Calculated properties

[PBEsol on r2SCAN geometries] Pt [Fm-3m], Ir on Pt's site at the coherent twin boundary on (111) (remark: not checked against measurements): segregation energy (on the site nearest the fault plane, negative if bound) = 0.004 eV, segregation energy (on the lowest site near the fault, negative if bound) = -0.016 eV
[PBEsol on HSE06 geometries] Si-I, Coᵢ center, charge +1, spin 1, about Td symmetry, nucleus: Co with 10 Si at 2.42 to 2.74 Å, part of the defect and with the most spin (remark: transition-metal guests' couplings missed their lab check; the orbital term is left out, and may be large): isotropic ⁵⁹Co hyperfine coupling a = -88.8 MHz, axial ⁵⁹Co hyperfine coupling b (A∥ = a + 2b) = 0.00 MHz